First-principles data

HSE06-D3(BJ)//r2SCAN+rVV10 run on bare silicon (111) surface, 2×2 adatom–rest-atom reconstruction, etch step SF4(g) → F (on 1 Si) + SF3 (on 1 Si) (SF4 breaking its S-F bond), 1.54 nm² supercell (remark: not checked against measurements) finished: adsorption energy before reaction (negative if bound) = -0.46 eV, reaction energy (from the separated reactants to the product) = -3.92 eV